{"compound": "boron nitride (BN)", "space_group": "No. 216", "system": "S replacing N next to a N vacancy (S_N–V_N), charge +1, spin 1/2, about Cs symmetry, nucleus: B with 4 N at 1.55 to 1.56 Å, 2.48 Å from the atom with the most spin, mean of 3 alike", "method": "DFT-HSE06", "remark": "a lower, rearranged state exists", "boron-11 quadrupole coupling constant (QCC) [MHz]": 0.26, "η_EFG": 0.78, "Voronoi spin population of the atom [electrons]": 0.008, "net s-electron spin within the atom's projector augmented-wave sphere [electrons]": 0.002, "integrated p spin density inside the atomic PAW sphere [electrons]": 0.004}